DFT results

* vapor-phase conversion of CuI into Cu(SiH2Cl)ClI via SiH2Cl2 oxidative addition: PBE0-D3(BJ)//ωB97X-D3(BJ) (remark: the same calculation in ωB97M-V missed its lab check on activation energies) activation enthalpy ΔH‡ at 298 K for the triplet pathway from isolated reactants 183.1 kJ/mol
* gas-phase ligand exchange MoH2Cp2 + SiH2I2 → MoHCp2I + SiH3I: ωB97M-V//ωB97X-D3(BJ) (remark: not checked against measurements; part of the path wasn't followed, so the barrier may be higher) Δ‡H at 298 K (singlet PES, referenced to separated reactants) 91.7 kJ/mol
* gas-phase reaction AsCl3 + NH3 → AsCl2(NH2) + HCl: PBE0-D3(BJ) (remark: not checked against measurements; the saddle lies below the separated products; the barrier from the reactants' complex may be much higher) apparent enthalpy barrier of the single step at 298 K, relative to infinitely separated reactants 23.0 kJ/mol, ΔS‡ (298 K, 1 bar), one step, relative to separated reactants -138 J/(mol K)
* addition reaction Rh(acac)(g) + H2O(g) → RhH(acac)(OH)(g), acac: acetylacetonate: PBE0-D3(BJ)//ωB97X-D3(BJ) (remark: the same calculation in ωB97M-V missed its lab check on activation energies; a ground state's spin is unsure) activation enthalpy ΔH‡ at 298 K for the triplet pathway from isolated reactants 59.7 kJ/mol
* ligand redistribution GeCl4(g) + SiH2I2(g) → GeCl3I(g) + SiH2ClI(g): CCSD(T)//ωB97X-D3(BJ) (remark: not checked against measurements; its basis overbinds saddles with such heavy atoms, so the barrier is probably too low) Δ‡H at 298 K (singlet PES, referenced to separated reactants) 151.9 kJ/mol
* H + NbBr5 → HBr + NbBr4 (abstraction, gas phase): PBE0-D3(BJ)//ωB97X-D3(BJ) (remark: the same calculation in ωB97M-V missed its lab check on activation energies) enthalpy barrier at 298 K with respect to the free reactants on the doublet potential energy surface -5.6 kJ/mol
* gas-phase reaction NbEt5 + H2O → NbEt4(OH) + C2H6: r²SCAN-D4//PBE0-D3(BJ) (remark: not checked against measurements; the barrier from the reactants' complex may be much higher) apparent enthalpy barrier of the single step at 298 K, relative to infinitely separated reactants 8.7 kJ/mol
* gas-phase reaction GeCl3(NHiPr) → GeCl3(NH2) + propene: ωB97M-V//PBE0-D3(BJ) (remark: not checked against measurements) enthalpy of activation, ΔH‡, at T = 298 K for one step 285.4 kJ/mol, one-step free-energy barrier, ΔG‡, at T = 298 K and p = 1 bar 284 kJ/mol, one-step free-energy barrier, ΔG‡, at T = 500 K and p = 1 bar 283 kJ/mol, one-step free-energy barrier, ΔG‡, at T = 700 K and p = 1 bar 282 kJ/mol
* homogeneous gas-phase protolytic reaction between WOCl4 and N2H4 producing WO(NH2NH)Cl3 and HCl: r²SCAN-D4//ωB97X-D3(BJ) (remark: the same calculation in ωB97M-V missed its lab check on activation energies) Δ‡H at 298 K (singlet PES, referenced to separated reactants) -20.8 kJ/mol
* gas-phase reaction SiMe(NMe2)3 + H2O → SiMe(NMe2)2(OH) + HNMe2: PBE0-D3(BJ) (remark: not checked against measurements; the barrier from the reactants' complex may be much higher) apparent enthalpy barrier of the single step at 298 K, relative to infinitely separated reactants 87.4 kJ/mol, ΔS‡ (298 K, 1 bar), one step, relative to separated reactants -170 J/(mol K)
* gas-phase reaction Al(dmap)Cl2 → Al(CH3)Cl2 + CH3N(CH3)CH2CHO, dmap: 1-dimethylamino-2-propoxide: rev-vdW-DF2//PBE0-D3(BJ) (remark: the same calculation in ωB97M-V missed its lab check on main-group barriers; the saddle lies below the separated products) ΔH‡ at 298 K for one step 260.2 kJ/mol
* gas-phase reaction Si(CH3)3(NHSi(CH3)3) + Si(OH)3(Si(OH)3) → Si(CH3)3(Si(OH)3) + Si(CH3)3(NHSi(OH)3), second reactant: a molecular model of an oxygen vacancy, which is an Si-Si bond; surface modeled: silica: r²SCAN-D4//ωB97X-D3(BJ) (remark: not checked against measurements) Δ‡H at 298 K (singlet PES, referenced to separated reactants) 113.2 kJ/mol
* gas-phase reaction In(nBu)Cl2 → InHCl2 + C4H8, C4H8: 1-butene: CCSD(T)//PBE0-D3(BJ) (remark: not checked against measurements) enthalpy of activation, ΔH‡, at T = 298 K for one step 190.6 kJ/mol
* gas-phase reaction CH3C(O)OH + cyclo[OSiH2OSiH2OSiH2] → CH3C(O)OSiH2OSiH2OSiH2OH, second reactant: a molecular model of a siloxane ring of three Si; surface modeled: silica: ωB97M-V//ωB97X-D3(BJ) (remark: not checked against measurements) Δ‡H at 298 K (singlet PES, referenced to separated reactants) 50.0 kJ/mol
* gas-phase reaction ZnH(iBu) → ZnH2 + Me2C=CH2: ωB97M(2)//PBE0-D3(BJ) (remark: not checked against measurements) enthalpy of activation, ΔH‡, at T = 298 K for one step 169.4 kJ/mol
* gas-phase reaction Al(NEt2)3 + H2S → Al(NEt2)2(SH) + HNEt2: r²SCAN-D4//PBE0-D3(BJ) (remark: not checked against measurements; the reactants first form a complex; the barrier from the reactants' complex may be much higher) apparent enthalpy barrier of the single step at 298 K, relative to infinitely separated reactants -22.5 kJ/mol